{"formula": "Mo(110), with half a layer of O in threefold hollows (2×1)", "case": "N atom (bonded to 3 C, and to Mo of the surface) of intact adsorbed NMe3, coverage 0.89 per nm²", "xc": "r2SCAN ΔSCF on r2SCAN+rVV10 geometries", "remark": "not checked against measurements", "core-level N 1s binding-energy shift (relative to N bonded to 3 C in gaseous NMe3, after adding the adsorbate-free surface's work function) [eV]": 0.00, "initial-state part of the N 1s shift (relative to N bonded to 3 C in gaseous NMe3, after adding the adsorbate-free surface's work function) [eV]": 2.54, "final-state (screening) part of the N 1s shift (relative to N bonded to 3 C in gaseous NMe3, after adding the adsorbate-free surface's work function) [eV]": -2.54}
{"formula": "Lu-doped monoclinic Hf₀.₅Zr₀.₅O₂ (P21/c) with Lu on 12.5% of cation sites and charge-compensating vacancies on 3.12% of O sites", "case": "zero external stress, random alloy modelled by one Hf₁₄Zr₁₄Lu₄O₆₂ SQS", "xc": "GGA-PBEsol", "remark": "not checked against measurements", "min(apc, bpc, cpc) [Å]": 5.162, "second-longest pseudocubic lattice parameter [Å]": 5.193, "length of the longest pseudocubic cell edge [Å]": 5.315}
{"formula": "fcc Ir", "sg": "Fm-3m", "case": "interstitial C, in the lowest form on its migration path", "xc": "r²SCAN", "remark": "the same calculation in PBEsol missed its lab check", "isotropic elastic dipole (positive for lattice expansion) [eV]": 19.2}
{"formula": "gas-phase reaction H2O + SiH(NH2)3 → H2 + Si(OH)(NH2)3", "case": "second reactant: a molecular model of a hydride on nitride; surface modeled: silicon nitride", "xc": "transition-state theory with Eckart tunneling on PW6B95-D3(BJ)//ωB97X-D3(BJ)", "remark": "not checked against measurements", "log10 k at 100 °C (high-pressure limit, k in cm³ molecule⁻¹ s⁻¹)": -30.9, "log10 k at 200 °C (high-pressure limit, k in cm³ molecule⁻¹ s⁻¹)": -27.3, "log10 k at 300 °C (high-pressure limit, k in cm³ molecule⁻¹ s⁻¹)": -25.0, "log10 k at 400 °C (high-pressure limit, k in cm³ molecule⁻¹ s⁻¹)": -23.3}
{"formula": "Sc–Rh pair (neutral atoms, isolated)", "case": "zero of energy at infinitely separated atoms, lowest electronic state obtained", "xc": "scalar-relativistic ωB97M-V", "remark": "not checked against measurements", "interatomic potential energy U(r) at r = 0.25 Å [eV]": 9781.4, "interatomic potential energy U(r) at r = 0.3 Å [eV]": 6520.9, "interatomic potential energy U(r) at r = 0.35 Å [eV]": 4377.9, "interatomic potential energy U(r) at r = 0.4 Å [eV]": 3051.4, "interatomic potential energy U(r) at r = 0.45 Å [eV]": 2197.3, "interatomic potential energy U(r) at r = 0.5 Å [eV]": 1620.5}
{"formula": "abstraction GaF₃(g) + SiH₃(g) → GaF₂(g) + SiH₃F(g)", "xc": "ωB97X-D3(BJ)", "ΔrS(298 K, 1 bar) [J/(mol K)]": 8.1, "zero-point energy difference (products minus reactants) [kJ/mol]": 8.7}
{"formula": "amorphous In-Zn mixed oxide with a molar In-to-Zn ratio of 1:3", "case": "O atom (neighbours Zn at 1.96 Å (which has 4 O), Zn at 1.98 Å (4 O), In at 2.06 Å (5 O), Zn at 2.34 Å (5 O)), no defects, quench #4", "xc": "LAK ΔSCF on r2SCAN geometries", "remark": "not checked against measurements; a learned potential made the glass", "O 1s XPS binding energy shift vs. the mean over O atoms in the defect-free film [eV]": -0.03}
{"formula": "OH on P's site in free-standing monolayer phosphorene", "xc": "dielectric-dependent range-separated hybrid r2SCAN", "equilibrium charge state at midgap [e]": 0.00, "one and only stable charge state [e]": 0.00}
{"formula": "Cu–As pair (neutral atoms, isolated)", "case": "different orbitals for different spins, lowest state found", "xc": "scalar-relativistic r2SCAN", "expectation value of S² at a separation of 0.25 Å": 0.00, "expectation value of S² at a separation of 0.3 Å": 0.00, "expectation value of S² at a separation of 0.35 Å": 2.00, "expectation value of S² at a separation of 0.4 Å": 2.00, "expectation value of S² at a separation of 0.45 Å": 6.00, "expectation value of S² at a separation of 0.5 Å": 0.00}
{"formula": "cleavage of the Si–N bond of the silicon nitride cluster model Si(OH)₃-NH₂ by H₂SO₄ in aqueous solution", "case": "3 extra explicit H2O, [preassociated etchant] = 1 M, associative mechanism", "xc": "ωB97M-V/SMD//B3LYP-D4", "remark": "this method missed its lab check; the change with temperature is unreliable; ωB97M-V's Si-N barriers are far below those from measured etch rates", "ΔG‡ at 80 °C (maximum rise in G from the reactants or any prior minimum) [kJ/mol]": 25.2, "log10 k (Eyring, per bond, k in s⁻¹, 80 °C, 1 M preassociated etchant)": 9.1, "ΔG‡ at 160 °C (maximum rise in G from the reactants or any prior minimum) [kJ/mol]": 22.8, "log10 k (Eyring, per bond, k in s⁻¹, 160 °C, 1 M preassociated etchant)": 10.2}
{"formula": "gas-phase dissociative electron attachment e⁻ + SiCpH → SiH + Cp⁻", "xc": "PBE0-D3(BJ)//ωB97X-D3(BJ)", "remark": "not checked against measurements", "Eth (thermochemical, 0 K) [eV]": 1.39}
{"formula": "decomposition of CH₂NH* into CH₂* + NH* on the Si-terminated (021) facet of TiSi₂ in the C49 structure (cell axes a < c < b)", "xc": "rev-vdW-DF2", "remark": "this method missed its lab check; the surface itself rearranges", "reaction barrier measured from the adsorbed reactant [eV]": 0.76}
{"formula": "rhombohedral InGaZnO₄ (R3m) with Se substituting for 6.25% of the O (3.1×10²¹ dopants per cm³)", "case": "crystal with Ga and Zn in separate layers, periodic array of neutral dopants, site beside 1 Ga and 3 Zn, at the undoped r2SCAN lattice, site symmetry 3m, no spin-orbit coupling", "xc": "TASK on r2SCAN geometries", "remark": "not checked against measurements; another form is close in energy, and other methods may prefer it; the valence band edge is ill-defined", "calculated mean energy of the second-lowest impurity band in the gap (above the valence band edge) [eV]": 0.44, "calculated bottom of the second-lowest impurity band in the gap (above the valence band edge) [eV]": 0.18, "calculated top of the second-lowest impurity band in the gap (above the valence band edge) [eV]": 0.65, "filling of the second-lowest impurity band in the gap [%]": 100, "share on Se of the second-lowest impurity band in the gap [%]": 33, "share on Se's neighbors of the second-lowest impurity band in the gap [%]": 27}
{"formula": "the gas-phase dissociative ionization e⁻ + TaCl2I → TaClI + Cl⁺ + 2 e⁻", "xc": "PBE0-D3(BJ)//ωB97X-D3(BJ)", "remark": "not checked against measurements; a ground state's spin is unsure", "Eth (thermochemical, 0 K) [eV]": 17.76}
{"formula": "the aqueous cleavage of the Si-O bond of SiF3-OAs(OH)2 (a cluster model of arsenic-doped oxide) by water (helped by H3PO4)", "case": "3 further explicit waters, etchant at 1 mol/L, associative path", "xc": "r2SCAN-D4/SMD//B3LYP-D4", "remark": "this method missed its lab check; the change with temperature is unreliable", "log10 of the reaction rate per bond in 1/s from the Eyring equation at 80 °C with 1 M etchant": 7.6, "log10 of the reaction rate per bond in 1/s from the Eyring equation at 160 °C with 1 M etchant": 6.5}
{"formula": "surface dissociation step C₂H₆(ad) → 2 CH₃(ad) on TiN(100), N/Ti termination", "xc": "harmonic transition-state theory on optB88-vdW//rev-vdW-DF2", "remark": "the same calculation in rev-vdW-DF2 missed its lab check on barriers", "log10 of the forward rate constant in s⁻¹ at 200 °C": -17.2, "log10 of the forward rate constant in s⁻¹ at 300 °C": -12.1, "log10 of the forward rate constant in s⁻¹ at 400 °C": -8.5, "log10 of the reverse rate constant in s⁻¹ at 300 °C, per site at unit coverages": -7.7, "log10 of the reactive sticking probability at 300 °C": -23.7}
{"formula": "the reaction Al(CH3)Cl* → Al(CH3)* + Cl* on Al/Ir-terminated IrAl(110)", "xc": "optB88-vdW//rev-vdW-DF2", "remark": "the same calculation in rev-vdW-DF2 missed its lab check", "reaction barrier measured from the adsorbed reactant [eV]": 0.23}
{"formula": "β-Si₃N₄(0001) terminated with 6.0 NH₂ and 6.0 NH groups per nm²", "case": "reaction N-H* + Hf(MeCp)2Me(OMe) → N-Hf(MeCp)2(OMe)* + CH4 (first ligand exchange), 1.50 nm² supercell", "xc": "rev-vdW-DF2//r2SCAN+rVV10", "remark": "not checked against measurements", "reactant adsorption energy (negative if bound) [eV]": -0.65, "reaction energy from separated reactants to separated products [eV]": -1.03, "energy change from the separated reactants to the separated products, at the energetically preferred site found [eV]": -1.20, "energy of the adsorbed products relative to the separated reactants, before desorption [eV]": -1.18, "product desorption energy [eV]": 0.15}
{"formula": "La substituting for Hf paired with an O vacancy at the 180° domain wall on (100) in polar orthorhombic (Pca2₁) HfO₂", "case": "with the tetragonal pattern reversed and the polar layers in register, charge +1, defect at (0, 0, 0) and (-0.25, -0.25, -0.25) of the non-polar parent's cell, 3-fold O site, one defect per 51 Å² of wall", "xc": "LDA on r2SCAN+rVV10 geometries", "remark": "not checked against measurements; the defect changes its form as the wall passes; uncorrected for its images' field, which can attract the wall", "abs(E_domain 1 − E_domain 2) of the defect [eV]": 1.577}
{"formula": "amorphous SiO2 with 4.1 OH per nm²", "case": "reaction C5H9O2* + H2O → tBuCOOH + OH* at a full inhibitor layer of pivalic acid (bound by tBuCOOH + OH* → C5H9O2* + H2O; 2.8 per nm²), 1.45 nm² cell", "xc": "r2SCAN+rVV10", "remark": "one patch of a glass that a learned potential made; the slab has a lower form", "QTAIM charge of the reacting Si atom at the transition state [e]": 3.34, "QTAIM charge of the reacting H atom at the transition state [e]": 0.66}
{"formula": "one V atom adsorbed on free-standing monolayer graphene with a pentagon-heptagon grain boundary of tilt angle 21.8°", "xc": "rev-vdW-DF2 on r2SCAN+rVV10 geometries", "remark": "not checked against measurements; assumes that the spin changes freely", "through-sheet diffusion barrier from where the atom lands [eV]": 3.95}
{"formula": "glassy InGaZnO₄", "case": "In atom (neighbours O at 2.13, 2.19, 2.20, 2.20 and 2.27 Å; H at 1.94 Å; nearest metal Zn at 3.15 Å; 1.94 Å from the defect) at an O vacancy holding two H (charge +2; as one H on metal and a hydroxyl; the missing O was bonded to 3 In and 1 Ga; nearest metals In at 2.1 Å, In at 2.2 Å, Ga at 2.3 Å, In at 2.4 Å and Ga at 3.4 Å)", "xc": "r²SCAN", "remark": "such values missed their lab check, which had only other elements; a learned potential made the glass", "C_Q(¹¹⁵In) [MHz]": -137, "quadrupolar asymmetry parameter ηQ": 0.23}
{"formula": "the gas-phase ion-pair formation e⁻ + CoH(CO)2 → Co(CO)2⁺ + H⁻ + e⁻", "xc": "r2SCAN-D4//ωB97X-D3(BJ)", "remark": "not checked against measurements", "Eth (thermochemical, 0 K) [eV]": 8.85}
{"formula": "CH₃C(CH₃)NCCHN(a) → CH₃C(CH₂)NCCHN(a) + H(a) on CoSi(100)-Co/Si", "xc": "rev-vdW-DF2", "transition-state C–H bond length for the bond being broken [Å]": 1.72, "ν_imag of the transition state (magnitude, slab frozen) [cm⁻¹]": 596, "net Bader charge of the adsorbate at the transition state [e]": -2.01, "ZPE(TS) − ZPE(reactant state) [eV]": -0.11}